First-principles data

W3Mo2 [C2/m], +1.6% biaxial strain in the (001) plane
functional: PET-OMat-S (machine-learned potential)
energy difference ΔE with respect to the unstrained lattice: 12.33 meV per atom
average in-plane normal stress (+ tensile, − compressive): 7.528 GPa